formula & symmetry & system & functional & remark & result \\
\hline
Ba3CaRu2O9 & P63/mmc & - & hybrid DFT (HSE06) & not the ground state; doubtful: a missing or small moment may come from starting with too little spin, or none & theoretical largest gap near EF 1.602 eV; theoretical electronic gap between occupied and empty levels 1.602 eV; largest local spin magnetic moment μ_spin 1.168 μB \\
ZrPtSe4 & C2/m & two-dimensional (2D) nanosheet, 2 layers & PET-MAD-S 1.6+D3(BJ) (machine-learned potential) & - & cleaving energy 0.37 J m⁻² \\
hexagonal tantalum disilicide & - & Ta-site Au, 11.1% Au & DFT (PBEsol) & - & DOS within ~0.4 eV of EF 0.307 states/eV per atom \\
La5Sn2O12 & C2/m & Sn-site Tl, 1 in 4 & DFT (PBEsol) & - & ΔE_sub 4.97 eV \\
Mg4AgIn5 & - & (110) film, about 9 Å thick, with Ga for the outermost In & hybrid DFT (HSE06) & - & WF 3.91 eV \\
Li2O & P42/mnm & (001) surface, 18.4 Å film & hybrid DFT (HSE06) & - & average nearest-neighbor distance 1.855 Å; film thickness (nucleus to nucleus) 16.63 Å; shortest interatomic distance d_min 1.741 Å \\
Ag3Sn & P6_3/mmc & - & WC & - & DOS within ~0.2 eV of EF 0.277 states/eV per atom \\
Au3Cu & Pm-3m & - & DFT (PBEsol) & - & Fermi velocity averaged over the Fermi surface 8.850 10⁵ m/s \\
LaY2In9 & P4/mmm & Y-site Zr, 1 in 4 & optB88-vdW & - & DOS within ~0.4 eV of EF 0.438 states/eV per atom \\
MnAl5 & P2_1/m & - & AM05 & - & DOS within ~0.4 eV of EF 0.598 states/eV per atom \\
Fe3IrSi4 & R3 & - & optB88-vdW & - & DOS within ~0.4 eV of EF 0.704 states/eV per atom; spin polarisation in the vicinity of the Fermi level 5.63 %; largest local spin magnetic moment μ_spin 0.475 μB \\
Ga3Al3NAs5 & Pm & neutral Al-on-As antisite defect (site 1 of 5), 24-atom cell & hybrid DFT (HSE06) & - & DOS within ~0.4 eV of EF 0.142 states/eV per atom \\
Sr6RhGa2 & P31m & - & DFT (r2SCAN) & - & DOS within ~0.4 eV of EF 0.680 states/eV per atom \\
Hf2TiSi2 & P4/mbm & - & hybrid DFT (HSE06) & doubtful: it includes the strain energy of another functional's geometry & formation energy per atom -0.86 eV per atom \\
FeRh4ZnSnPb & I-4m2 & - & MACE-MPA-0 (machine-learned potential) & - & formation energy per atom -0.23 eV per atom \\
In5Ga3Te4Se4 & Cm & neutral In vacancy (site 5 of 5), 48-atom cell, from the pure elements & r2SCAN+rVV10 & doubtful: it includes the strain energy of another functional's geometry & energy of formation 3.42 eV \\
HfZrNi4 & F-43m & neutral Ni monovacancy, 24-atom cell & DFT (r2SCAN) & - & mean outward NN displacement Δr around the defect -0.042 Å; maximum host-atom displacement 0.202 Å \\
SrIrSi & P4/nmm & (100) surface plane, 12.2 Å film & HSEsol & - & theoretical band gap 0.00 eV \\
LiMgCl2Br & P21/m & (010) surface, 9.4 Å film & DFT (r2SCAN) & - & ionisation energy 7.28 eV \\
Ge4SSe3 & P2_1/m & two-dimensional (2D) nanosheet, 2 layers & sX-LDA & - & CBM depth below vacuum 3.70 eV \\
CsO4Br & I4_1/amd & (001) surface plane, 18.5 Å film & DFT (r2SCAN) & - & CBM depth below vacuum 3.39 eV \\
Pd8InGa2 & Immm & Pd-site Au (next to 2 Ga, 2 In and 7 Pd), 1 in 24 & MACE-MPA-0 (machine-learned potential) & - & ΔE_sub 0.19 eV \\
TiSn2PtSe8 & P3m1 & Sn-site Ta (site 1 of 2), 1 in 6 & hybrid DFT (HSE06) & - & theoretical electronic gap between occupied and empty levels 0.000 eV \\
Mg2YGa4 & C2/c & (001) surface plane, 8.7 Å film & DFT (PBEsol) & - & WF 3.93 eV \\